Computed values

At the r²SCAN level, GB diffusion of Pt in the Σ5 (310)[001] symmetric tilt GB of fcc Cu (remark: this method missed its lab check) shows an activation energy including any defect formation (along [001]) of 1.39 eV, an activation energy including any defect formation (along [1-30]) of 1.49 eV, an activation energy in the easiest direction minus the bulk's of -0.92 eV and an activation energy in the easiest direction minus the bulk's, plus the segregation energy of -1.29 eV.
According to r²SCAN, O diffusion along the Σ13 (431)[-111] symmetric tilt grain boundary in bcc Mo (remark: this method missed its lab check) has an activation energy including any defect formation (along [-111]) of 0.83 eV and an activation energy including any defect formation (along [2-57]) of 1.37 eV.
According to GGA-PBEsol, C diffusion along the Σ5 (001) twist grain boundary in fcc Rh (remark: the same calculation in r2SCAN missed its lab check) has an activation energy including any defect formation (along [310]) of 1.41 eV.